DFT results

We ran r²SCAN on the point defect C_{Ga} in GaAs (q = +1) and found that its off-centre shift of carbon relative to the lattice site is 0.00 angstrom.